Within transition-state theory on r²SCAN+rVV10, the reaction AlHMe2 → C2H6Al* + H* (by C-H scission, on the surface's metal atoms; AlHMe2 = hydridodimethylaluminium) at a full inhibitor layer of aniline (bound by aniline → C6H6N* + ½ H2; 4.5 per nm²) on bare TiN(100) (1.78 nm² cell, gas at 10 Pa) (remark: not checked against measurements; an unconfirmed saddle; with estimated vibrations) is found to have a log10 of the prefactor of the reaction from the adsorbed state in s⁻¹ (250 °C) of 13.2 and a log10 of the rate constant of the reaction from the adsorbed state in s⁻¹ (250 °C) of -9.3.

The reaction Ru(EtCp)2 → C14H17Ru* + H* (by C-H scission; Ru(EtCp)2 = bis(ethylcyclopentadienyl)ruthenium) at a full inhibitor layer of acetylacetone (enol) (bound by Hacac + OH* → C5H7O2* + H2O; 2.5 per nm²), less one molecule per cell, on disordered RuO2 layer on Ru(0001), with 3.8 OH per nm² (a model of ruthenium's native oxide) (1.57 nm² supercell) was studied in r²SCAN+rVV10 (remark: one patch of a glass that a learned potential made), where its Bader charge of the reacting Ru atom at the transition state equals 1.42 e, its Bader charge of the reacting O atom at the transition state equals -1.15 e, its Bader charge of the reacting C atom at the transition state equals -0.38 e and its Bader charge of the reacting H atom at the transition state equals 0.51 e.

Within transition-state theory on HSE06-D3(BJ)//r²SCAN+rVV10, the reaction C4H11O2Si* + H2 → C4H12O2Si + H* at a full inhibitor layer of butyltrihydroxysilane (bound by Si(nBu)(OH)3 + H* → SiC4H11O2* + H2O; 2.8 per nm²) on a-SiO2 (4.1 OH/nm²) (supercell area 1.45 nm², p_gas = 10 Pa) (remark: r2SCAN+rVV10 missed its lab check on layers' densities and losses; one patch of a glass that a learned potential made; the slab has a lower form) is found to have a log10 of the net rate per site in s⁻¹, ignoring competing reactions (150 °C) of -28.1, a log10 of the net rate per site in s⁻¹, ignoring competing reactions (250 °C) of -22.2, a log10 of the net rate per site in s⁻¹, ignoring competing reactions (350 °C) of -18.2 and a log10 of the net rate per site in s⁻¹, ignoring competing reactions (450 °C) of -15.3.

H2O adsorbed on a full inhibitor layer of butylphosphonic acid (bound by BuPO3H2 + OH* → PC4H10O3* + H2O; 1.4 per nm²) on a-WO3 with 4.1 OH/nm² (W native oxide model) (1.46 nm² supercell) was studied in transition-state theory on r²SCAN+rVV10 (remark: this method missed its lab check on layers' densities and losses; one patch of a glass that a learned potential made), where its Arrhenius activation energy of molecular desorption (250 °C) equals 0.56 eV, its log10 of the prefactor of molecular desorption in s⁻¹ (250 °C) equals 16.4, its log10 of the rate constant of molecular desorption in s⁻¹ (150 °C) equals 9.8, its log10 of the rate constant of molecular desorption in s⁻¹ (250 °C) equals 11.0, its log10 of the rate constant of molecular desorption in s⁻¹ (350 °C) equals 11.9 and its log10 of the rate constant of molecular desorption in s⁻¹ (450 °C) equals 12.5.

Within transition-state theory on r²SCAN+rVV10, the reaction Ru(tmm)(CO)3 → Ru(tmm)(CO)2* + CO* (Ru(tmm)(CO)3 = tricarbonyl(trimethylenemethane)ruthenium) at a full inhibitor layer of imidazole (bound by imidazole → C3H3N2* + ½ H2; 4.4 per nm²), less one molecule per cell, on bare Ru(0001) surface (supercell area 1.57 nm², p_gas = 10 Pa) (remark: not checked against measurements; from a constrained structure, not a true saddle; the inhibitors move aside, over an unknown barrier; the top may be a constrained point on the way into the layer; with estimated vibrations) is found to have a log10 of the prefactor of the reaction from the adsorbed state in s⁻¹ (250 °C) of 12.8 and a log10 of the rate constant of the reaction from the adsorbed state in s⁻¹ (250 °C) of 1.1.

Within rev-vdW-DF2//r²SCAN+rVV10, the reaction Hf(NMe2)4 → C8H23HfN4* + H* (by C-H scission; Hf(NMe2)4 = tetrakis(dimethylamido)hafnium) on bare Rh(111) surface (0.99 nm² supercell) (remark: not checked against measurements; its electronic state is in doubt; r2SCAN+rVV10's magnetism here may be an artefact) is found to have a reaction energy (from the separated reactants to the adsorbed products) of -3.60 eV.

Within transition-state theory on optB88-vdW//r²SCAN+rVV10, methoxo(methyl)bis(methylcyclopentadienyl)hafnium adsorbed on fluorine-functionalized amorphous HfO2 at a coverage of 6.7 F/nm² (supercell area 1.19 nm², p_gas = 10 Pa) (remark: not checked against measurements; one patch of a glass that a learned potential made; the slab has a lower form) is found to have a log10 of the equilibrium fractional coverage by the intact molecule, ignoring reactions (250 °C) of 0.0.

Within transition-state theory on rev-vdW-DF2//r²SCAN+rVV10, the reaction C5H7N2* + H2O → IMe + OH* at a full inhibitor layer of 1,3-dimethylimidazol-2-ylidene (bound by IMe → C5H7N2* + ½ H2; 3.4 per nm²) on bare Cu(111) surface (supercell area 1.48 nm², p_gas = 10 Pa) (remark: r2SCAN+rVV10 missed its lab check on layers' densities and losses) is found to have a Arrhenius activation energy of the reaction from the adsorbed state (250 °C) of 0.78 eV, a log10 of the rate constant of the reaction from the adsorbed state in s⁻¹ (250 °C) of 3.4, a log10 of the reverse rate constant in s⁻¹ (250 °C) of 5.4, a Arrhenius activation energy of desorption of the gaseous product (250 °C) of 0.77 eV, a log10 of the rate constant of desorption of the gaseous product in s⁻¹ (250 °C) of 11.1 and a log10 of the reaction probability per collision (250 °C) of -8.5.